[DFT-HSE06] monoclinic hafnium oxide (P2_1/c), Sc-Sc pair (Sc(Hf)–Sc(Hf)), charge -1, spin 1/2, about C1 symmetry, nucleus: O with 2 Sc at 2.14 to 2.17 Å and 1 Hf at 2.21 Å, with the most spin (remark: this charge is never the stable one): principal ¹⁷O hyperfine value (smallest in size) = 82.4 MHz, principal ¹⁷O hyperfine value (middle in size) = 82.9 MHz, principal ¹⁷O hyperfine value (largest in size) = -295 MHz, core-polarization part of the isotropic ¹⁷O hyperfine coupling = 107 MHz
[DFT-HSE06] wurtzite ZnO (P63mc), Ag on Zn's site next to N on O's site, charge 0, spin 1, about C1 symmetry, nucleus: O with 3 Zn at 1.93 to 1.94 Å and 1 Ag at 2.25 Å, 3.44 Å from the atom with the most spin (remark: the ground state is unsure): principal ¹⁷O hyperfine value (smallest in size) = -1.51 MHz, principal ¹⁷O hyperfine value (middle in size) = -2.74 MHz, principal ¹⁷O hyperfine value (largest in size) = -15.0 MHz, core-polarization part of the isotropic ¹⁷O hyperfine coupling = 3.90 MHz
[DFT-HSE06] theta-alumina, vacancy-N pair (Va(O)–N(O)), charge 0, spin 1/2, on the O site with 3 Al at a mean 1.83 Å and the O site with 4 Al at a mean 1.93 Å, about Cs symmetry, nucleus: O with 3 Al at 1.75 to 1.88 Å, 1.75 Å from the atom with the most spin, mean of 2 alike (remark: this charge is never the stable one): principal ¹⁷O hyperfine value (smallest in size) = -26.6 MHz, principal ¹⁷O hyperfine value (middle in size) = -27.1 MHz, principal ¹⁷O hyperfine value (largest in size) = -45.7 MHz, core-polarization part of the isotropic ¹⁷O hyperfine coupling = 4.42 MHz
[DFT-HSE06] cubic Y2O3 (Ia-3), Zr on Y's site next to interstitial H, charge -1, spin 1/2, on the Y site with 6 O at a mean 2.28 Å, about C1 symmetry, nucleus: O with 4 Y at 2.24 to 2.31 Å, 4.08 Å from the atom with the most spin: principal ¹⁷O hyperfine value (smallest in size) = -7.16 MHz, principal ¹⁷O hyperfine value (middle in size) = -7.25 MHz, principal ¹⁷O hyperfine value (largest in size) = -13.7 MHz, core-polarization part of the isotropic ¹⁷O hyperfine coupling = 1.41 MHz
[DFT-HSE06] m-zirconia, Y-Ta pair (Y(Zr)–Ta(Zr)), charge +1, spin 1/2, about C1 symmetry, nucleus: O with 1 Ta at 1.91 Å, 1 Zr at 2.22 Å and 1 Y at 2.23 Å, 2.86 Å from the atom with the most spin: principal ¹⁷O hyperfine value (smallest in size) = -0.39 MHz, principal ¹⁷O hyperfine value (middle in size) = -0.70 MHz, principal ¹⁷O hyperfine value (largest in size) = -14.4 MHz, core-polarization part of the isotropic ¹⁷O hyperfine coupling = 3.79 MHz
[DFT-HSE06] magnesium oxide, vacancy-Ga pair (Va(O)–Ga(Mg)), charge 0, spin 1/2, about C4v symmetry, nucleus: O with 5 Mg at 2.03 to 2.11 Å and 1 Ga at 2.23 Å, 2.23 Å from the atom with the most spin, mean of 4 alike: principal ¹⁷O hyperfine value (smallest in size) = -46.6 MHz, principal ¹⁷O hyperfine value (middle in size) = -47.1 MHz, principal ¹⁷O hyperfine value (largest in size) = -66.2 MHz, core-polarization part of the isotropic ¹⁷O hyperfine coupling = 4.11 MHz
[DFT-HSE06] rutile tin dioxide, Sn-site Ni, charge -1, spin 3/2, about D2h symmetry, nucleus: O with 1 Ni at 2.01 Å and 2 Sn at 2.05 Å, 2.01 Å from the atom with the most spin, mean of 2 alike (remark: the ground state is unsure): principal ¹⁷O hyperfine value (smallest in size) = -16.7 MHz, principal ¹⁷O hyperfine value (middle in size) = -24.2 MHz, principal ¹⁷O hyperfine value (largest in size) = -33.1 MHz, core-polarization part of the isotropic ¹⁷O hyperfine coupling = 5.96 MHz
[DFT-HSE06] rutile titanium dioxide, Ti-site Ni, charge +1, spin 1/2, about C1 symmetry, nucleus: O with 3 Ti at 1.89 to 2.05 Å, 2.78 Å from the atom with the most spin, mean of 2 alike (remark: this charge is never the stable one; the ground state is unsure): principal ¹⁷O hyperfine value (smallest in size) = -0.45 MHz, principal ¹⁷O hyperfine value (middle in size) = -0.67 MHz, principal ¹⁷O hyperfine value (largest in size) = -12.4 MHz, core-polarization part of the isotropic ¹⁷O hyperfine coupling = 3.16 MHz